r²SCAN on HSE06 geometries run on wurtzite ZnO (P63mc), Cu on Zn's site next to Sn on Zn's site, charge +2, spin 1/2, about C1 symmetry, nucleus: O with 1 Cu at 1.89 Å and 3 Zn at 1.95 to 2.01 Å, 1.89 Å from the atom with the most spin finished: eQV_zz/h at the ¹⁷O nucleus = -1.41 MHz, integrated spin magnetization in the atom's Voronoi volume = 0.087 electrons